{"formula": "VMnFeCo", "sg": "F-43m", "case": "neutral vacancy on the iron sublattice, 32 atoms per supercell", "xc": "PBEsol", "remark": "doubtful", "density of electronic states g(E) within roughly 0.4 eV on either side of the Fermi level [states/eV per atom]": 0.828, "spin polarization P close to the Fermi level [%]": -9.43, "M_tot per cell [μ_B]": 34.72, "largest local magnetic moment (spin contribution) [μ_B]": 2.130}
{"formula": "Sn5Ge11", "sg": "Cm", "case": "P substituting for Sn (site 1 of 5), 1 in 15", "xc": "r²SCAN", "density of electronic states g(E) within roughly 0.4 eV on either side of the Fermi level [states/eV per atom]": 0.117}
{"formula": "BaZnGa", "sg": "P6_3/mmc", "xc": "r²SCAN", "density of electronic states g(E) within roughly 0.4 eV on either side of the Fermi level [states/eV per atom]": 0.777}
{"formula": "HfRhNi2", "sg": "P4/mmm", "xc": "r²SCAN", "density of electronic states g(E) within roughly 0.4 eV on either side of the Fermi level [states/eV per atom]": 0.535, "spin polarization P close to the Fermi level [%]": -49.25, "largest local magnetic moment (spin contribution) [μ_B]": 0.348}
{"formula": "ordered TiTa0.5Nb0.5C2", "sg": "Pmmm", "case": "neutral vacancy on the titanium sublattice, 32 atoms per supercell", "xc": "OFR2", "density of electronic states g(E) within roughly 0.4 eV on either side of the Fermi level [states/eV per atom]": 0.266}
{"formula": "Sc2Ni6B", "sg": "Fm-3m", "case": "gallium substitutional on boron, sublattice concentration 1/4", "xc": "r²SCAN", "remark": "doubtful: the average over energy may be far from the value at the Fermi level itself, and can even change the other way", "density of electronic states g(E) within roughly 0.4 eV on either side of the Fermi level [states/eV per atom]": 0.491}
{"formula": "L12 Fe3Ge", "case": "zinc substitutional on germanium, sublattice concentration 1/8", "xc": "PBEsol", "density of electronic states g(E) within roughly 0.4 eV on either side of the Fermi level [states/eV per atom]": 0.799, "spin polarization P close to the Fermi level [%]": -47.99, "M_tot per cell [μ_B]": 51.6, "largest local magnetic moment (spin contribution) [μ_B]": 2.235}
{"formula": "Mo2Ga2C", "sg": "P6_3/mmc", "case": "iron substitutional on molybdenum, sublattice concentration 1/16", "xc": "HSE12", "density of electronic states g(E) within roughly 0.4 eV on either side of the Fermi level [states/eV per atom]": 0.240, "spin polarization P close to the Fermi level [%]": -1.52, "M_tot per cell [μ_B]": 1.813, "largest local magnetic moment (spin contribution) [μ_B]": 3.084}
{"formula": "Au6Sn3Bi", "sg": "Cmc2_1", "xc": "HISS", "density of electronic states g(E) within roughly 0.4 eV on either side of the Fermi level [states/eV per atom]": 0.271}
{"formula": "Zr2CS MAX phase", "xc": "AM05", "remark": "doubtful: the average over energy may be far from the value at the Fermi level itself, and can even change the other way", "density of electronic states g(E) within roughly 0.4 eV on either side of the Fermi level [states/eV per atom]": 0.236}
{"formula": "Hf2ZrSeTe5", "sg": "P3m1", "xc": "rVV10", "density of electronic states g(E) within roughly 0.4 eV on either side of the Fermi level [states/eV per atom]": 0.292}
{"formula": "6R-TaSe2", "sg": "R3m", "case": "arsenic substitutional on selenium (site 1 of 4), sublattice concentration 1/16", "xc": "r2SCAN+D3(BJ)", "remark": "doubtful: the cells may differ in a second way, such as a distortion that only some of them made, so their differences needn't come from the stated change", "density of electronic states g(E) within roughly 0.4 eV on either side of the Fermi level [states/eV per atom]": 0.494}